compound	case	theory	remark	result
bare TiN(100)	reaction Ru(tmm)(CO)3 → Ru(tmm)(CO)2* + CO* (Ru(tmm)(CO)3 = tricarbonyl(trimethylenemethane)ruthenium) at a full inhibitor layer of 2,2,6,6-tetramethyl-3,5-heptanedione (enol) (bound by Hthd → C11H19O2* + ½ H2; 1.7 per nm²), 1.78 nm² cell, gas at 10 Pa	transition-state theory on optB88-vdW//r²SCAN+rVV10	not checked against measurements; from a constrained structure, not a true saddle; the product can fall back, so it assumes a further step that takes 1 s; with estimated vibrations	log10 of the site-normalized net reaction rate in s⁻¹ at 150 °C, with competing channels neglected -13.1; log10 of the site-normalized net reaction rate in s⁻¹ at 250 °C, with competing channels neglected -13.2; log10 of the site-normalized net reaction rate in s⁻¹ at 350 °C, with competing channels neglected -13.3
Ru (0001), bare	reaction [C8H18O3P]H* + HfCp(NMe2)3 → [C8H18O3P]Hf(C5H5)(NMe2)2* + HNMe2 (HfCp(NMe2)3 = (cyclopentadienyl)tris(dimethylamido)hafnium) at a full inhibitor layer of octylphosphonic acid (bound by OctPO3H2 → PC8H18O3* + ½ H2; 5.7 per nm²), 10 Pa gas pressure, 1.57 nm² cell	transition-state theory on r²SCAN+rVV10	not checked against measurements; a lower path may exist; a structure isn't fully relaxed; an inhibitor lifts off the surface, over an unknown barrier; from a constrained structure, not a true saddle; the final products' energy is unknown; with estimated vibrations	log10 of the site-normalized net reaction rate in s⁻¹ at 150 °C, with competing channels neglected -128.2; log10 of the site-normalized net reaction rate in s⁻¹ at 250 °C, with competing channels neglected -105.1; log10 of the site-normalized net reaction rate in s⁻¹ at 350 °C, with competing channels neglected -89.3
W (110), bare	reaction Mo(CO)6 → Mo(CO)5* + CO* at a full inhibitor layer of aniline (bound by aniline → C6H6N* + ½ H2; 2.7 per nm²), 10 Pa gas pressure, 1.48 nm² cell	transition-state theory on rev-vdW-DF2//r²SCAN+rVV10	not checked against measurements; from a constrained structure, not a true saddle; the top may be a constrained point on the way into the layer; with estimated vibrations	log10 of the site-normalized net reaction rate in s⁻¹ at 150 °C, with competing channels neglected -3.5; log10 of the site-normalized net reaction rate in s⁻¹ at 250 °C, with competing channels neglected -3.3; log10 of the site-normalized net reaction rate in s⁻¹ at 350 °C, with competing channels neglected -3.2
amorphous HfO2 with 6.7 OH per 100 Å² of surface	reaction [C6H6N]* + InMe3 → Me* + [C6H6N]InMe2 (InMe3 = trimethylindium) at a full inhibitor layer of aniline (bound by aniline + OH* → C6H6N* + H2O; 4.2 per nm²), 10 Pa gas pressure, 1.19 nm² cell	transition-state theory on rev-vdW-DF2//r²SCAN+rVV10	not checked against measurements; one patch of a glass that a learned potential made; with estimated vibrations	log10 of the site-normalized net reaction rate in s⁻¹ at 150 °C, with competing channels neglected -18.4; log10 of the site-normalized net reaction rate in s⁻¹ at 250 °C, with competing channels neglected -15.5; log10 of the site-normalized net reaction rate in s⁻¹ at 350 °C, with competing channels neglected -13.5
a-WO3 with 4.1 OH/nm² (W native oxide model)	reaction C5H13O2Si* + H2O → C5H14O3Si + H* at a full inhibitor layer of trimethoxy(propyl)silane (bound by Si(nPr)(OMe)3 + H* → SiC5H13O2* + CH4O; 2.0 per nm²), 10 Pa gas pressure, 1.46 nm² cell	transition-state theory on ωB97M-V//r²SCAN+rVV10	r2SCAN+rVV10 missed its lab check on layers' densities and losses; one patch of a glass that a learned potential made	log10 of the site-normalized net reaction rate in s⁻¹ at 150 °C, with competing channels neglected -8.3; log10 of the site-normalized net reaction rate in s⁻¹ at 250 °C, with competing channels neglected -6.7; log10 of the site-normalized net reaction rate in s⁻¹ at 350 °C, with competing channels neglected -5.6; log10 of the site-normalized net reaction rate in s⁻¹ at 450 °C, with competing channels neglected -4.7
bare Mo(110)	reaction InCp → C5H4In* + H* (by C-H scission; InCp = (cyclopentadienyl)indium) at a full inhibitor layer of butanethiol (bound by BuSH → C4H9S* + ½ H2; 5.9 per nm²), less one molecule per cell,, 1.54 nm² cell, gas at 10 Pa	transition-state theory on optB88-vdW//r²SCAN+rVV10	not checked against measurements; assumes that the H is carried off; from a constrained structure, not a true saddle; the top may be a constrained point on the way into the layer; with estimated vibrations	log10 of the site-normalized net reaction rate in s⁻¹ at 150 °C, with competing channels neglected -4.0; log10 of the site-normalized net reaction rate in s⁻¹ at 250 °C, with competing channels neglected -3.3; log10 of the site-normalized net reaction rate in s⁻¹ at 350 °C, with competing channels neglected -2.8
wz-CoO(0001) with 5.7 bridging OH nm⁻², as a model of the native oxide on cobalt	reaction O-H* + Ru(cymene)(chd) → O-Ru(cymene)(chd·H)* (Ru(cymene)(chd) = (1,3-cyclohexadiene)(p-cymene)ruthenium), 10 Pa gas pressure, 1.40 nm² cell	transition-state theory on HSE06-D3(BJ)//r²SCAN+rVV10	r2SCAN+rVV10 missed its lab check on sticking probabilities; a lower path may exist; the product can fall back, so it assumes a further step that takes 1 s	log10 of the site-normalized net reaction rate in s⁻¹ at 150 °C, with competing channels neglected -10.5; log10 of the site-normalized net reaction rate in s⁻¹ at 250 °C, with competing channels neglected -11.6; log10 of the site-normalized net reaction rate in s⁻¹ at 350 °C, with competing channels neglected -12.3; log10 of the site-normalized net reaction rate in s⁻¹ at 450 °C, with competing channels neglected -12.8
amorphous Al2O3 with 7.2 OH per nm²	reaction SiPh(OMe)3 → SiPh(OMe)2* + OMe* (with one of the surface's OH pulled off it and onto the Si, so that the unit has no bond to the surface; SiPh(OMe)3 = trimethoxy(phenyl)silane), 2.22 nm² cell, gas at 10 Pa	transition-state theory on rev-vdW-DF2//r²SCAN+rVV10	this method missed its lab check on sticking probabilities; a higher saddle may lie on the way; a product has no bond to the surface, and might desorb; one patch of a glass that a learned potential made; the product can fall back, so it assumes a further step that takes 1 s; the slab has a lower form; with estimated vibrations	log10 of the site-normalized net reaction rate in s⁻¹ at 150 °C, with competing channels neglected -5.5; log10 of the site-normalized net reaction rate in s⁻¹ at 250 °C, with competing channels neglected -7.6; log10 of the site-normalized net reaction rate in s⁻¹ at 350 °C, with competing channels neglected -9.1; log10 of the site-normalized net reaction rate in s⁻¹ at 450 °C, with competing channels neglected -10.1
amorphous SiO2 with 4.1 OH per 100 Å² of surface	reaction O-H* + AlHMe2 → O-AlHMe* + CH4 (AlHMe2 = hydridodimethylaluminium) at a full inhibitor layer of (dimethylamino)trimethylsilane (bound by SiMe3(NMe2) + H* → SiC3H9* + C2H7N; 2.8 per nm²), less one molecule per cell,, 10 Pa gas pressure, 1.45 nm² cell	transition-state theory on HSE06-D3(BJ)//r²SCAN+rVV10	not checked against measurements; one patch of a glass that a learned potential made; the slab has a lower form; with estimated vibrations	log10 of the site-normalized net reaction rate in s⁻¹ at 150 °C, with competing channels neglected 1.5; log10 of the site-normalized net reaction rate in s⁻¹ at 250 °C, with competing channels neglected 0.9; log10 of the site-normalized net reaction rate in s⁻¹ at 350 °C, with competing channels neglected 0.5
Cu (111), bare	reaction [C4H9S]* + Ru(dmpd)2 → dmpd* + [C4H9S]Ru(dmpd) (Ru(dmpd)2 = bis(2,4-dimethylpentadienyl)ruthenium) at a full inhibitor layer of butanethiol (bound by BuSH → C4H9S* + ½ H2; 6.1 per nm²), less one molecule per cell,, 10 Pa gas pressure, 1.48 nm² cell	transition-state theory on optB88-vdW//r²SCAN+rVV10	not checked against measurements; an inhibitor lifts off the surface, over an unknown barrier; from a constrained structure, not a true saddle; the final products' energy is unknown; with estimated vibrations	log10 of the site-normalized net reaction rate in s⁻¹ at 150 °C, with competing channels neglected -45.8; log10 of the site-normalized net reaction rate in s⁻¹ at 250 °C, with competing channels neglected -37.2; log10 of the site-normalized net reaction rate in s⁻¹ at 350 °C, with competing channels neglected -31.3
OH-terminated hexagonal La2O3(0001) at a coverage of 10.0 OH nm⁻²	reaction MoCl5 → MoCl4* + Cl* at a full inhibitor layer of aniline (bound by aniline + OH* → C6H6N* + H2O; 3.3 per nm²), 10 Pa gas pressure, 1.20 nm² cell	transition-state theory on rev-vdW-DF2//r²SCAN+rVV10	not checked against measurements; a higher saddle may lie on the way; a surface atom is drawn up, over an unknown barrier; an unconfirmed saddle; other bonds change too; the adsorbed precursor is ionized, so this holds only at about one per cell; the inhibitors move aside, over an unknown barrier; the product can fall back, so it assumes a further step that takes 1 s; the slab has a lower form; the surface has many forms, and lower ones may exist; with estimated vibrations	log10 of the site-normalized net reaction rate in s⁻¹ at 250 °C, with competing channels neglected -9.8; log10 of the site-normalized net reaction rate in s⁻¹ at 400 °C, with competing channels neglected -10.7; log10 of the site-normalized net reaction rate in s⁻¹ at 550 °C, with competing channels neglected -11.2
Si(100)-(2×1) with one Si–NH2 and one Si–H per dimer and all Si–NH2 sites along the same edge of the row	reaction Si-H* + Ru(dmbd)(CO)3 → Si-Ru(CO)3(dmbd·H)* (Ru(dmbd)(CO)3 = tricarbonyl(2,3-dimethylbutadiene)ruthenium), 10 Pa gas pressure, 1.18 nm² cell	transition-state theory on r²SCAN+rVV10	this method missed its lab check on sticking probabilities; the product can fall back, so it assumes a further step that takes 1 s; the saddle may be that of another motion; with estimated vibrations	log10 of the site-normalized net reaction rate in s⁻¹ at 150 °C, with competing channels neglected -14.1; log10 of the site-normalized net reaction rate in s⁻¹ at 250 °C, with competing channels neglected -13.1; log10 of the site-normalized net reaction rate in s⁻¹ at 350 °C, with competing channels neglected -13.3; log10 of the site-normalized net reaction rate in s⁻¹ at 450 °C, with competing channels neglected -13.5
OH-terminated disordered RuO2 layer on Ru(0001) at 3.8 OH/nm², modelling native ruthenium oxide	reaction Ru(tmm)(CO)3 → Ru(tmm)(CO)2* + CO (Ru(tmm)(CO)3 = tricarbonyl(trimethylenemethane)ruthenium) at a full inhibitor layer of butylphosphonic acid (bound by BuPO3H2 + OH* → PC4H10O3* + H2O; 3.8 per nm²), 10 Pa gas pressure, 1.57 nm² cell	transition-state theory on rev-vdW-DF2//r²SCAN+rVV10	not checked against measurements; from a constrained structure, not a true saddle; its electronic state is in doubt; one patch of a glass that a learned potential made; the final products' energy is unknown; with estimated vibrations	log10 of the site-normalized net reaction rate in s⁻¹ at 150 °C, with competing channels neglected -47.7; log10 of the site-normalized net reaction rate in s⁻¹ at 250 °C, with competing channels neglected -38.8; log10 of the site-normalized net reaction rate in s⁻¹ at 350 °C, with competing channels neglected -32.7
wurtzite-phase ZnO(0001) hydroxylated to a coverage of 5.6 bridge-bonded OH per nm²	reaction [C6H5N]H* + Ru(EtCp)2 → [C6H5N]Ru(EtCp)* + EtCpH (Ru(EtCp)2 = bis(ethylcyclopentadienyl)ruthenium) at a full inhibitor layer of aniline (bound by aniline + OH* → C6H6N* + H2O; 4.9 per nm²), less one molecule per cell,, 10 Pa gas pressure, 1.44 nm² cell	transition-state theory on rev-vdW-DF2//r²SCAN+rVV10	not checked against measurements; from a constrained structure, not a true saddle; the final products' energy is unknown; the polar slab has an unscreened field; with estimated vibrations	log10 of the site-normalized net reaction rate in s⁻¹ at 150 °C, with competing channels neglected -69.3; log10 of the site-normalized net reaction rate in s⁻¹ at 250 °C, with competing channels neglected -56.2; log10 of the site-normalized net reaction rate in s⁻¹ at 350 °C, with competing channels neglected -47.3
bare cubic-phase TaN(100) with a distortion	reaction aniline → NHPh* + H* (by N-H scission, on the surface's metal atoms), 10 Pa gas pressure, 1.54 nm² cell	transition-state theory on optB88-vdW//r²SCAN+rVV10	r2SCAN+rVV10 missed its lab check on sticking probabilities; a structure isn't fully relaxed; assumes that the H is carried off; its electronic state is in doubt; the ideal slab's distortion is peculiar to this cell; with estimated vibrations	log10 of the site-normalized net reaction rate in s⁻¹ at 150 °C, with competing channels neglected -1.2; log10 of the site-normalized net reaction rate in s⁻¹ at 250 °C, with competing channels neglected 1.7; log10 of the site-normalized net reaction rate in s⁻¹ at 350 °C, with competing channels neglected 3.6; log10 of the site-normalized net reaction rate in s⁻¹ at 450 °C, with competing channels neglected 4.2
Co (0001), bare	reaction Ru(tmm)(CO)3 → Ru(tmm)(CO)2* + CO* (Ru(tmm)(CO)3 = tricarbonyl(trimethylenemethane)ruthenium) at a full inhibitor layer of butylphosphonic acid (bound by BuPO3H2 → PC4H10O3* + ½ H2; 5.4 per nm²), 10 Pa gas pressure, 1.47 nm² cell	transition-state theory on rev-vdW-DF2//r²SCAN+rVV10	not checked against measurements; a surface atom is drawn up, over an unknown barrier; from a constrained structure, not a true saddle; the final products' energy is unknown; with estimated vibrations	log10 of the site-normalized net reaction rate in s⁻¹ at 150 °C, with competing channels neglected -51.8; log10 of the site-normalized net reaction rate in s⁻¹ at 250 °C, with competing channels neglected -42.1; log10 of the site-normalized net reaction rate in s⁻¹ at 350 °C, with competing channels neglected -35.5
4H-SiC(0001):H (one Si–H bond per topmost Si)	reaction Ru(PhEt)(Et-chd) → Ru(PhEt)* + Et-chd (Ru(PhEt)(Et-chd) = (1-ethyl-1,4-cyclohexadiene)(ethylbenzene)ruthenium), 10 Pa gas pressure, 0.98 nm² cell	transition-state theory on rev-vdW-DF2//r²SCAN+rVV10	this method missed its lab check on sticking probabilities; a lower path may exist; a structure isn't fully relaxed; crowded by its periodic images; on the hexagonally stacked one of this polytype's two terraces; the saddle may be that of another motion	log10 of the site-normalized net reaction rate in s⁻¹ at 150 °C, with competing channels neglected -13.9; log10 of the site-normalized net reaction rate in s⁻¹ at 250 °C, with competing channels neglected -11.3; log10 of the site-normalized net reaction rate in s⁻¹ at 350 °C, with competing channels neglected -9.5; log10 of the site-normalized net reaction rate in s⁻¹ at 450 °C, with competing channels neglected -8.2
amorphous Si3N4 with 4.3 NH2 and 4.3 NH per nm²	reaction N-H* + Ru(EtCp)2 → N-Ru(EtCp)* + EtCpH (Ru(EtCp)2 = bis(ethylcyclopentadienyl)ruthenium) at a full inhibitor layer of (3-aminopropyl)triethoxysilane (bound by APTES → SiC9H22NO3* + H*; 1.7 per nm²), less one molecule per cell,, 1.16 nm² cell, gas at 10 Pa	transition-state theory on r²SCAN+rVV10	not checked against measurements; an unconfirmed saddle; its edge-sharing tetrahedra may be unusually reactive; one patch of a glass that a learned potential made; the separated products may be too high; the slab has a lower form; with estimated vibrations	log10 of the site-normalized net reaction rate in s⁻¹ at 150 °C, with competing channels neglected -20.6; log10 of the site-normalized net reaction rate in s⁻¹ at 250 °C, with competing channels neglected -16.0; log10 of the site-normalized net reaction rate in s⁻¹ at 350 °C, with competing channels neglected -12.9
bare NiAl(110)	reaction Hf(MeCp)2Me(OMe) → Hf(MeCp)2Me* + OMe* (Hf(MeCp)2Me(OMe) = methoxo(methyl)bis(methylcyclopentadienyl)hafnium), 0.92 nm² cell, gas at 10 Pa	transition-state theory on optB88-vdW//r²SCAN+rVV10	r2SCAN+rVV10 missed its lab check on sticking probabilities; a lower path may exist; crowded by its periodic images; the product can fall back, so it assumes a further step that takes 1 s; with estimated vibrations	log10 of the site-normalized net reaction rate in s⁻¹ at 150 °C, with competing channels neglected -10.6; log10 of the site-normalized net reaction rate in s⁻¹ at 250 °C, with competing channels neglected -11.8; log10 of the site-normalized net reaction rate in s⁻¹ at 350 °C, with competing channels neglected -12.7; log10 of the site-normalized net reaction rate in s⁻¹ at 450 °C, with competing channels neglected -13.2